Calculated properties

1. AlCu₂InO₄ (space group P3̄m1): GW (G0W0 from PBEsol) calculated direct gap E_g,dir 2.352 eV
2. Ba₂O₆RuY (space group Fm3̄m): GGA-PBEsol total magnetic moment per atom 0.29 μB/atom
3. GeSi (space group I4̄m2): AM05 density of states N(E) averaged over approximately E_F ± 0.2 eV 0.362 states/eV per atom
4. HfO₈TiV₂ (space group C222), in the unit cell of HfTiZr₂O₈: vdW-DF-cx total magnetic moment per atom 0.17 μB/atom